Computed values

Task: estimate the r2SCAN+D4 result for TaSe5 (Cmcm) (no spin).
Answer: volumetric mass density 6.34 g/cc and N(EF) 0.244 per eV per atom

Q: What does r2SCAN meta-GGA give for CaPd4Sn2 (P42/mnm)?
A: The average volume per atom is 19.5 Å³ per atom.

Q: What does r2SCAN+U give for Cu16Cd7PdO32 (I-4)?
A: The magnetic moment is 0.04 μB per atom.

Q: What does r2SCAN meta-GGA give for SrRu2O6 (P-31m)?
A: The volumetric mass density is 5.17 g/cc, the decomposition energy (negative if stable) is -46 meV per atom and the cohesive energy is 5.16 eV atom⁻¹.

Q: What does r2SCAN+rVV10 give for In3SbSe2 (I4/mmm)?
A: The compression modulus is 60 GPa.

Task: estimate the HSE06 hybrid DFT result for LiTmSiO4 (Pnma) (remark: 4f levels left out).
Answer: theoretical Eg^dir 6.71 eV and theoretical Eg^SOC 6.64 eV

Task: estimate the HSE06 hybrid DFT result for Mg32TaNb15O72 (P3).
Answer: theoretical bandgap energy 5.29 eV

Q: What does r2SCAN meta-GGA give for Cu2GeSeS2 (Imm2)?
A: The compression modulus is 76 GPa.

Task: estimate the r2SCAN+rVV10, against HSE06's band edges result for an Ag-on-Cd substitution (Ag_Cd) in HgCd2Se3 (Cc).
Answer: acceptor CTL w.r.t. VBM 0.18 eV, ionisation energy of the defect's deepest level with respect to the closer band edge 0.18 eV, peak emission energy Eem of the defect 0.66 eV and defect capture barrier Eb (classical) 1.10 eV

Task: estimate the HSE06 hybrid DFT result for orthorhombic KMgCl3.
Answer: theoretical bandgap energy 6.27 eV

Q: What does r2SCAN meta-GGA give for Sr5Cr5O14 (R-3m)?
A: The formation energy from the elements is -2.72 eV atom⁻¹.

Q: What does HSE06 hybrid DFT give for wadeite-type K2Si4O9?
A: The formation energy from the elements is -2.73 eV atom⁻¹.
Experimentally, K2Si4O9 (triclinic, P-1) has a formation enthalpy of -4315.8 kJ/mol (298 K).